{"compound": "Sn2GeSiO8", "space_group": "P-1", "method": "DFT (PBE)", "remark": "doubtful: it includes the strain energy of another functional's geometry", "energy of mixing from Ge3SiO8 and Sn3SiO8 in the C2/m structure [meV/atom]": 11.75}
{"compound": "SnGe2SiO8", "space_group": "P-1", "method": "HSE03", "remark": "doubtful: it includes the strain energy of another functional's geometry", "energy of mixing from Ge3SiO8 and Sn3SiO8 in the C2/m structure [meV/atom]": 30.05}